Q: What does HSE06-D3(BJ)//r2SCAN+rVV10 give for a neutral Ge atom on C's site in H-passivated diamond(001) (2×1) (surface cell area 1.01 nm²) (remark: r2SCAN+rVV10 missed its lab check)?
A: The layer-9-to-layer-6 segregation energy, negative values favour segregation is -0.04 eV.